[PBEsol] cubic intermetallic NbTa in Pm-3m, cubic: density of states within about 0.2 eV of the Fermi level = 1.447 states/eV per atom, mean Fermi velocity = 5.438 10⁵ m/s, shear modulus (Hill average) = 51.51 GPa, Young's modulus (Hill average) = 142.0 GPa, elastic constant C11 = 273.4 GPa, elastic constant C12 = 155.2 GPa
[PBEsol] hcp magnesium in P63/mmc, hexagonal, +1.5% biaxial strain parallel to (0001): density of states within about 0.2 eV of the Fermi level = 0.434 states/eV per atom, mean Fermi velocity = 9.254 10⁵ m/s, Drude plasma energy (mean over directions) = 7.719 eV, Drude plasma energy (in the basal plane) = 7.626 eV, Drude plasma energy (along c) = 7.902 eV, resistivity times mean free path, ρλ (mean over directions) = 9.498 10⁻¹⁶ Ω m²